DFT results

a (100)-oriented Ge$_2$SiO$_6$ surface (space group Pnma, orthorhombic) (against: GaAs) was studied in band alignment (HSE06, as a correction to r2SCAN+rVV10) (remark: about 0.5 eV less on a face of like energy), where its HSE06 hole injection barrier from GaAs at the lowest-energy surface equals 4.51 eV.